According to PBEsol on HSE06 geometries, the Li–Al complex (Li_i–Al_Hf) in baddeleyite-type hafnium oxide (charge +1, spin 1/2, about C1 symmetry, nucleus: O with 1 Al at 1.90 Å, 1 Li at 1.92 Å, 1 O at 2.17 Å and 2 Hf at 2.20 to 2.74 Å, with the most spin) has an isotropic ¹⁷O HFCC of -37.2 MHz, an A_dip(¹⁷O) (A∥ = A_iso + 2A_dip) of -70.7 MHz, a ¹⁷O NQCC of -7.17 MHz and a Voronoi atomic spin population ρ of 0.459 electrons.

At the DFT-HSE06 level, Hf on Al's site next to Zn on Al's site in alpha-Al2O3 (space group R-3c) (charge +1, spin 1/2, about C1 symmetry, nucleus: O with 2 Al at 1.86 to 1.88 Å, 1 Hf at 2.09 Å and 1 Zn at 2.12 Å, 3.99 Å from the atom with the most spin) (remark: HSE06, which gave the structure, may spread the hole too far) shows an isotropic ¹⁷O HFCC of -18.9 MHz, an A_dip(¹⁷O) (A∥ = A_iso + 2A_dip) of -18.1 MHz, a ¹⁷O NQCC of 2.93 MHz, a η of 0.71, a Voronoi atomic spin population ρ of 0.106 electrons and a site-projected net spin of s character (PAW sphere) of 0.003 electrons.